Simulation summary

Si(100)-(2×1), with one H on each dimer atom, band of the antisymmetric C-H stretch of CH3 bonded to C (2 modes per cell) at the reacting site after the step Si-H* + Hf(NEtMe)4 → Si-NEtMe* + HfH(NEtMe)3, 1.2 nm² cell
functional: rev-vdW-DF2
remark: not checked against measurements; the product may have lower forms
infrared intensity (per cell, field normal to the surface): 8.8 km/mol